{"compound": "antiperovskite La₃InO", "system": "+2.25% uniaxial strain along [110]", "method": "HSE06 hybrid DFT", "average DOS within approximately ±0.2 eV of the Fermi level [states/eV per atom]": 0.486, "total energy per atom referenced to zero strain [meV atom⁻¹]": 3.646, "uniaxial stress (+ tensile, − compressive) [GPa]": 2.062}
{"compound": "HfZr₂CN₂", "space_group": "Immm", "method": "GGA-PBEsol", "average DOS within approximately ±0.2 eV of the Fermi level [states/eV per atom]": 0.269, "Hill-averaged shear modulus GH [GPa]": 176.5, "VRH Young's modulus [GPa]": 432.3, "ħω_p (directional average) [eV]": 6.992, "direction-averaged ρλ [10⁻¹⁶ Ω m²]": 9.294, "Voigt-Reuss-Hill Poisson ratio ν_VRH": 0.224}
{"compound": "ScCdGa", "space_group": "P6̄m2", "system": "on the lattice of ScAgGa", "method": "BLYP", "average DOS within approximately ±0.2 eV of the Fermi level [states/eV per atom]": 0.696, "average Fermi velocity [10⁵ m/s]": 4.384}
{"compound": "MgCuGa", "space_group": "I4mm", "method": "SCAN+rVV10", "average DOS within approximately ±0.2 eV of the Fermi level [states/eV per atom]": 0.278, "average Fermi velocity [10⁵ m/s]": 10.57}
{"compound": "Pt2IrZn", "space_group": "Cmmm", "method": "DFT-LDA", "average DOS within approximately ±0.2 eV of the Fermi level [states/eV per atom]": 0.698, "average Fermi velocity [10⁵ m/s]": 5.401}
{"compound": "MnFe₂Ni", "space_group": "R3̄m", "method": "rev-vdW-DF2", "average DOS within approximately ±0.2 eV of the Fermi level [states/eV per atom]": 1.371, "average Fermi velocity [10⁵ m/s]": 2.107, "spin polarisation of the electronic states near the Fermi level [%]": -18.19, "maximum spin magnetic moment on a single atom [μ_B]": 2.660}
{"compound": "CaCdSn", "space_group": "P6₃mc", "method": "r2SCAN meta-GGA", "average DOS within approximately ±0.2 eV of the Fermi level [states/eV per atom]": 0.080}
{"compound": "delafossite PdCoO₂", "space_group": "R3̄m", "system": "+2.4% shear strain between [11-20] and [1-100]", "method": "v2-sregTM", "average DOS within approximately ±0.2 eV of the Fermi level [states/eV per atom]": 0.142}
{"compound": "Co₂HfSi₂", "space_group": "I4/mmm", "system": "-1% biaxial strain in the (110) plane", "method": "HLE17", "average DOS within approximately ±0.2 eV of the Fermi level [states/eV per atom]": 0.554}
{"compound": "Mg2ScPd3", "space_group": "P4/mmm", "method": "r2SCAN+SOC", "average DOS within approximately ±0.2 eV of the Fermi level [states/eV per atom]": 0.446}
{"compound": "V₆AlSn", "space_group": "Pm3̄", "method": "GGA-PBEsol", "average DOS within approximately ±0.2 eV of the Fermi level [states/eV per atom]": 1.727}
{"compound": "PdNiGe", "space_group": "P4/nmm", "method": "DFT-LDA", "average DOS within approximately ±0.2 eV of the Fermi level [states/eV per atom]": 0.158}
{"compound": "Heusler Co₂MnGa", "method": "LDA+SOC", "average DOS within approximately ±0.2 eV of the Fermi level [states/eV per atom]": 0.584, "maximum spin magnetic moment on a single atom [μ_B]": 2.591, "largest orbital moment magnitude on any atom [μ_B]": 0.019, "expt.": "ordered moment = 3 μB (L21, for Mn)"}
{"compound": "Mo₃AlNi₂", "space_group": "P3m1", "method": "r2SCAN+rVV10", "average DOS within approximately ±0.2 eV of the Fermi level [states/eV per atom]": 0.879}
{"compound": "RuNi₂Al₃", "space_group": "P4/mmm", "method": "r2SCAN+rVV10", "average DOS within approximately ±0.2 eV of the Fermi level [states/eV per atom]": 0.348}
{"compound": "WPtCu", "space_group": "P6̄m2", "system": "on the lattice of NbPtCu", "method": "DFT-LDA", "average DOS within approximately ±0.2 eV of the Fermi level [states/eV per atom]": 0.431, "average Fermi velocity [10⁵ m/s]": 5.410}
{"compound": "Sn₇C", "space_group": "Pmm2", "system": "+0.75% uniaxial strain along [001]", "method": "HSE06 hybrid DFT", "average DOS within approximately ±0.2 eV of the Fermi level [states/eV per atom]": 0.093, "total energy per atom referenced to zero strain [meV atom⁻¹]": 0.314, "uniaxial stress (+ tensile, − compressive) [GPa]": 0.455}
{"compound": "Ag2In2Se3S", "space_group": "Pm", "method": "optB86b-vdW", "average DOS within approximately ±0.2 eV of the Fermi level [states/eV per atom]": 0.059}
{"compound": "WNbSiN", "space_group": "Pmm2", "method": "DFT-LDA", "average DOS within approximately ±0.2 eV of the Fermi level [states/eV per atom]": 0.397, "average Fermi velocity [10⁵ m/s]": 4.601}
{"compound": "TiWTaC₃", "space_group": "P3m1", "method": "r2SCAN+rVV10", "average DOS within approximately ±0.2 eV of the Fermi level [states/eV per atom]": 0.345}
{"compound": "Pd2Au2Zn", "space_group": "I4/mmm", "method": "GGA-PBEsol", "average DOS within approximately ±0.2 eV of the Fermi level [states/eV per atom]": 0.265, "Hill-averaged shear modulus GH [GPa]": 47.69, "VRH Young's modulus [GPa]": 131.3, "elastic constant C11 [GPa]": 225.8, "elastic constant C12 [GPa]": 135.9, "elastic constant C13 [GPa]": 166.3}
{"compound": "Hf2CrN", "space_group": "R-3m", "method": "r2SCAN meta-GGA", "average DOS within approximately ±0.2 eV of the Fermi level [states/eV per atom]": 0.576, "average Fermi velocity [10⁵ m/s]": 3.769, "spin polarisation of the electronic states near the Fermi level [%]": 2.63, "maximum spin magnetic moment on a single atom [μ_B]": 3.887}
{"compound": "Ba₂CrTeO₆", "space_group": "Fm3̄m", "method": "HSEsol", "average DOS within approximately ±0.2 eV of the Fermi level [states/eV per atom]": 0.035, "spin polarisation of the electronic states near the Fermi level [%]": -38.75, "maximum spin magnetic moment on a single atom [μ_B]": 2.879}
{"compound": "B2 RhIn", "method": "optB88-vdW", "remark": "doubtful: the average over energy may be far from the value at the Fermi level itself, and can even change the other way", "average DOS within approximately ±0.2 eV of the Fermi level [states/eV per atom]": 0.652}